Calculated properties

* 4H-SiC (#186), pair made of gallium replacing silicon and beryllium replacing silicon (GaSi–BeSi), 4H polytype, charge 0, spin 1/2, on the hexagonal site of Si and the hexagonal site of Si, about C1 symmetry, nucleus: Ga with 4 C at 1.97 to 2.09 Å, part of the defect, 3.57 Å from the atom with the most spin: r²SCAN on HSE06 geometries (remark: not fully relaxed; probably depends on the cell's size; the isotropic part lacks core polarization; in a test radical the isotropic part was over 25% off the all-electron value) gallium-69 contact hyperfine constant -32.3 MHz, Ga-69 dipolar hyperfine constant A_dip (A∥ = A_iso + 2A_dip) 4.83 MHz
* Ti(CH3)Cl3/Al-terminated Al3Ti(110) with an H precoverage of 17.1 nm⁻², 1.4 nm² cell: RPBE//rev-vdW-DF2 (remark: the same calculation in rev-vdW-DF2 missed its lab check on clean surfaces; the search may have missed a lower arrangement of the layer) ΔE_ads (negative for stable adsorption) -0.10 eV
* single Co adatom on uncoated NiAl(110): rev-vdW-DF2 (remark: the same calculation in r2SCAN+rVV10 missed its lab check on barriers) lowest hopping diffusion barrier 0.484 eV
* Al(C2H5)2(acac)* decomposition to Al(C2H5)2* and acac* over Al/Ru-terminated RuAl(110), acac: acetylacetonate: RPBE//rev-vdW-DF2 (remark: the reactant is unbound in this method, so this means little) activation energy from the adsorbed reactant 0.60 eV
* initial intermediate of aqueous acid hydrolysis with H3O⁺ of the Si-N bond in SiF3-NHBH2, a cluster model for SiBN, 3 further explicit waters, etchant at 1 mol/L, associative path; at this point: adduct: B3LYP-D4/C-PCM interatomic distance r(Si-N) for the bond to the departing group 1.735 Å, d(Si–O) of the new bond 1.864 Å, ∠(new bond, bond to LG) 94 deg
* fully oxygen-covered TiN(111), with the O adatoms extending the N sublattice and a third of them carrying H, C atom (in C2H6In; bonded to 3 H and In; one of 2 alike) of the adsorbed product of the step O-H* + InMe3 → O-InMe2* + CH4, coverage 1.08 per nm²: PBEsol ΔSCF on r²SCAN+rVV10 geometries (remark: not checked against measurements; an idealized termination; the product may have lower forms; the hole is probably overscreened in this small cell) C 1s CLS (ref.: C bonded to 3 H and In in InMe3 gas, WF of adsorbate-free surface added) -1.49 eV
* rearranged form of bare monoclinic HfO2(001), then modified (O replaced by 2 Cl: 2.8 per nm²), recoil ejection of HfCl from the surface, kick along the outward normal to the group HfCl as a whole with ligands that it shared with its neighbours, which has 5 Hf-O, 1 Hf-Cl and 1 Cl-Hf bonds to the surface and whose Hf lies 3.62 Å below the highest atom, 1.06 nm² cell at 0 K, one trajectory after a recoil of 25.31 eV, the departing fragment being the kicked atoms with any ligands that hung on them, less any that have broken away: r²SCAN molecular dynamics M_frag (atomic spheres) at 244.41 fs 0.03 Bohr magnetons
* amorphous gallium zinc oxide with an atomic Ga:Zn ratio of 1:2, Zn atom (with a share of the trapped electrons; neighbours O at 1.93, 1.98 and 2.08 Å; nearest metal Zn at 2.43 Å; 1.8 Å from the defect) at an O vacancy (charge 0; the missing O was bonded to 1 Ga and 3 Zn; nearest metals Zn at 1.4 Å, Zn at 1.8 Å, Zn at 1.8 Å, Ga at 3.2 Å and Zn at 3.2 Å): HSE06 on r²SCAN geometries (remark: such values missed their lab check; a learned potential made the glass; includes a lasting rearrangement of the glass) ⁶⁷Zn C_Q 23.1 MHz, electric-field-gradient (EFG) asymmetry η 0.70
* zinc-blende SiGe (F-43m), Mn on Si's site, an ordered alloy, charge +1, spin 1, about Td symmetry, nucleus: Si with 4 Ge at 2.39 to 2.41 Å, 3.94 Å from the atom with the most spin, mean of 12 alike: HSE06 (remark: may be spin-contaminated) Voronoi spin population of the atom -0.022 electrons, local s-channel spin population (PAW-sphere projection) 0.001 electrons, l = 1 component of the spin population in the atom's PAW sphere -0.008 electrons, d-orbital spin population in the atom's PAW sphere -0.002 electrons
* surface reaction (CH3)2NNH2(ads) → CH3N(CH2)NH2(ads) + H(ads) on Cp-covered Rh(111) (1.9 Cp nm⁻²), 1.57 nm² cell: optB88-vdW//rev-vdW-DF2 (remark: the same calculation in rev-vdW-DF2 missed its lab check on clean surfaces' barriers; the clean surface's cell may differ in width) change in apparent activation energy relative to the clean surface, both measured from the gas phase 0.41 eV
* reaction Co(tmeda)* → Co(CH3N(CH2)CH2CH2N(CH3)CH3)* + H* on Co/Si-terminated CoSi2(110), tmeda: tetramethylethylenediamine: r²SCAN+rVV10//rev-vdW-DF2 (remark: the same calculation in rev-vdW-DF2 missed its lab check) activation energy from the adsorbed reactant 1.22 eV
* O vacancy with added NH near the interface of amorphous SiO2 on amorphous InGaZnO4, 0.7 Å into the amorphous InGaZnO4 from interface 2: HSE06 (remark: one site in one model; a metastable level; the passivant doesn't stay bonded at the defect; this method missed its lab check) defect level (+1/0) above E_V of a-InGaZnO4 1.12 eV